First-principles data

We ran GGA-PBEsol on Br4 Cs2 F2 Ti1 (C2/m) and found that its median energy of optical excitations is 7.263 eV.

When Cr1 Mg3 O6 (R3) is calculated with HSE06+BSE, the median energy of optical excitations is 3.831 eV.

When Pb2ZnF6 (I4/mmm) is calculated with r²SCAN, the median energy of optical excitations is 8.538 eV.

When Hf1 S2 Se4 Zr2 (P3m1) ((0001) biaxial strain, ε = +0.75%) is calculated with HSE06+BSE, the median energy of optical excitations is 3.270 eV.

We ran HSE06+BSE on Fr2 Li1 Na1 Se2 (P4̄m2) and found that its median energy of optical excitations is 4.946 eV.

When Cd1 Pb3 Se4 (Amm2) (under 3 GPa pressure) is calculated with TASK, the median energy of optical excitations is 3.905 eV.

When Al2 La1 O6 Sc1 (P3̄m1) (under uniaxial strain of +1.5% in the [112̄0] direction, other dimensions fixed) is calculated with r²SCAN, the median energy of optical excitations is 9.525 eV, the energy relative to the unstrained structure is 1.649 meV atom⁻¹ and the uniaxial normal stress (compression negative) is 3.381 GPa.

We ran LAK on H2 Ra2 S1 (I4/mmm) and found that its median energy of optical excitations is 6.723 eV.

When In1 S3 Y1 (Cmc2₁) is calculated with rev-vdW-DF2, the median energy of optical excitations is 5.157 eV.

When C2 Mg1 (P4₂/mnm) (biaxially strained by +1.6% in the (001) plane, cell otherwise fixed) is calculated with GGA-PBEsol, the median energy of optical excitations is 6.411 eV, the energy relative to the unstrained structure is 4.420 meV atom⁻¹ and the mean in-plane normal stress in the tension-positive convention is 3.695 GPa.

We ran GGA-PBEsol on C2 Ca1 Ge1 O6 (R3̄) (using the CaSnC₂O₆ cell parameters) and found that its median energy of optical excitations is 7.000 eV.

When In1 Na4 S8 Sc1 Y2 (C2/m) ((100) biaxial strain, ε = +3%) is calculated with Hartree-Fock, the median energy of optical excitations is 13.61 eV.

When C1 O3 Pb1 (Pmmn) is calculated with HSE06+BSE, the median energy of optical excitations is 6.927 eV.

When In1 N3 W1 (Pmc2₁) ((001) biaxial strain, ε = +3%) is calculated with HSE06+BSE, the median energy of optical excitations is 4.357 eV.

When Cd3 S2 Se1 (P6₃mc) (under 2 GPa pressure) is calculated with r²SCAN, the median energy of optical excitations is 6.003 eV.

When As2 In2 O1 Rb2 (C2/m) is calculated with TASK, the median energy of optical excitations is 5.517 eV.

When Mg1 Pb3 S2 Se1 Te1 (I4mm) (ε_[110] = +1.6%, uniaxial) is calculated with TPSS, the median energy of optical excitations is 2.942 eV, the energy relative to the unstrained structure is 1.211 meV atom⁻¹ and the uniaxial normal stress (compression negative) is 0.860 GPa.

When Au1 Cl3 (P2₁/c) ((001) biaxial strain, ε = +2.25%) is calculated with r²SCAN+D3(BJ), the median energy of optical excitations is 4.619 eV.

When Pb2SnTi3O9 (Cmmm) is calculated with GGA-PBEsol, the median energy of optical excitations is 4.814 eV.

We ran GGA-PBEsol on NaLiRaSnSe4 (I-4) (-2.4% biaxial strain in the (001) plane) and found that its median energy of optical excitations is 5.041 eV, its energy relative to the unstrained structure is 7.086 meV atom⁻¹ and its mean in-plane normal stress in the tension-positive convention is -1.656 GPa.

When Bi2 Ge2 S7 (C2/m) is calculated with GGA-PBEsol, the median energy of optical excitations is 2.970 eV.

When Re1 Ta1 Te4 (Pmmn) is calculated with r²SCAN+rVV10, the median energy of optical excitations is 3.259 eV.

We ran PBEsol+U on Sr3MoO6 (C2/m) (at 20 GPa) and found that its median energy of optical excitations is 7.948 eV.

We ran TPSS on BaSr3O8 (Pmm2) (+3.38% shear strain between [001] and [100]) and found that its median energy of optical excitations is 9.319 eV, its energy relative to the unstrained structure is 2.442 meV atom⁻¹ and its stress in shear is 1.239 GPa.